Simulation summary

rev-vdW-DF2 gives the reaction Ru(EtCp)(dmpd)* → Ru(EtCp)* + dmpd* on Ru(0001) precovered with 5.0 H per nm² (1.59 nm² cell, dmpd: 2,4-dimethylpentadienyl) (remark: this method missed its lab check on clean surfaces' barriers; the search may have missed a lower arrangement of the layer; any barrier to entering the layer is left out; DFT didn't follow the whole path) an energy of the activated complex relative to the reactant in the gas phase of -0.73 eV.
rev-vdW-DF2 predicts that the reaction HCl* → Cl* + H* on Al-terminated θ-CuAl2(001) precovered with 9.6 Cl per nm² (1.46 nm² cell) (remark: this method missed its lab check on clean surfaces' barriers; the layer has a lower arrangement that the search missed; the surface itself rearranges; may include a further rebuilding of the surface; any barrier to entering the layer is left out) has an energy of the activated complex relative to the reactant in the gas phase of 0.26 eV.
rev-vdW-DF2 predicts that the surface reaction SiH<sub>4</sub>_ads → SiH<sub>3</sub>_ads + H_ads on Mo(110) with 8.0 × 10¹⁴ cm⁻² of preadsorbed O (1.12 nm² cell) (remark: this method missed its lab check on clean surfaces' barriers; the layer rearranges into a higher form than its reference, and a lower one may exist; the top lies below the separated reactants or products) has an energy of the activated complex relative to the reactant in the gas phase of -1.95 eV.
optB88-vdW//rev-vdW-DF2 gives the reaction Rh(acac)3* → Rh(acac)2* + acac* on Rh(111) precovered with 2.5 CH3 per nm² (1.57 nm² cell, acac: acetylacetonate) (remark: the same calculation in rev-vdW-DF2 missed its lab check on clean surfaces' barriers; the layer rearranges into a higher form than its reference, and a lower one may exist; the search may have missed a lower arrangement of the layer; any barrier to entering the layer is left out; DFT didn't follow the whole path; the saddle is mainly another motion than the bond's breaking) an energy of the activated complex relative to the reactant in the gas phase of -1.65 eV.
RPBE//rev-vdW-DF2 predicts that Al(Me-amd)I2* → AlI<sub>2</sub>* + Me-amd* on Al/Sc-terminated Al<sub>3</sub>Sc(111) (Me-amd: N,N'-dimethylacetamidinate) (remark: DFT didn't follow the whole path) has an energy of the activated complex relative to the reactant in the gas phase of 0.82 eV.
r2SCAN+rVV10//rev-vdW-DF2 predicts that the reaction Ir(EtCp)(cod)* → Ir(cod)* + (EtCp)* on Ir(111) precovered with 5.0 O per nm² (1.61 nm² cell, cod: 1,5-cyclooctadiene) (remark: the same calculation in rev-vdW-DF2 missed its lab check on clean surfaces' barriers; any barrier to entering the layer is left out; the saddle is mainly another motion than the bond's breaking) has an energy of the activated complex relative to the reactant in the gas phase of -0.80 eV.
RPBE//rev-vdW-DF2 gives the reaction Si3H8* → SiH3SiH2* + SiH3* on Si-terminated tetragonal MoSi2(112) precovered with 12.1 O per nm² (1.24 nm² cell) (remark: the layer has a lower arrangement that the search missed; the surface itself rearranges; may include a further rebuilding of the surface; a lower path, on which other bonds change too, may exist; only an estimate, as no saddle converged) an energy of the activated complex relative to the reactant in the gas phase of 1.74 eV.
rev-vdW-DF2 gives the reaction Ni(iPr-amd)2* → Ni(CH3CH(CH3)NC(CH2)NCH(CH3)CH3)(iPr-amd)* + H* on Ni/Si-terminated NiSi(111) precovered with 2.6 Si per nm² (1.54 nm² cell, iPr-amd: N,N'-diisopropylacetamidinate) (remark: this method missed its lab check on clean surfaces' barriers) an energy of the activated complex relative to the reactant in the gas phase of -0.86 eV.
optB88-vdW//rev-vdW-DF2 predicts that the reaction AlH(CH3)2* → AlH(CH3)* + CH3* on Al/Ni-terminated NiAl(110) precovered with 8.5 CO per nm² (0.94 nm² cell) (remark: the same calculation in rev-vdW-DF2 missed its lab check on clean surfaces' barriers; any barrier to entering the layer is left out) has an energy of the activated complex relative to the reactant in the gas phase of -0.47 eV.
r2SCAN+rVV10//rev-vdW-DF2 predicts that the reaction C6H6* → cyclo[CCHCHCHCHCH]* + H* on Si-terminated C54-TiSi2(111) precovered with 18.4 Si per nm² (1.36 nm² cell) (remark: the same calculation in rev-vdW-DF2 missed its lab check on clean surfaces' barriers; the surface itself rearranges; the layer rearranges into a lower form than its reference; the layer is metastable; only an estimate, as no saddle converged) has an energy of the activated complex relative to the reactant in the gas phase of -0.11 eV.
r2SCAN+rVV10//rev-vdW-DF2 gives the reaction Al(acac)(CH3)2* → Al(acac)(CH3)* + CH3* on Al/Ir-terminated IrAl(110) (acac: acetylacetonate) (remark: the same calculation in rev-vdW-DF2 missed its lab check) an energy of the activated complex relative to the reactant in the gas phase of -2.13 eV.
RPBE//rev-vdW-DF2 predicts that the reaction Zn(Me-amd)(C2H5)* → Zn(Me-amd)* + C2H5* on Cu(111) (Me-amd: N,N'-dimethylacetamidinate) (remark: only an estimate, as no saddle converged; a reactant or product has no intact minimum) has an energy of the activated complex relative to the reactant in the gas phase of 0.80 eV.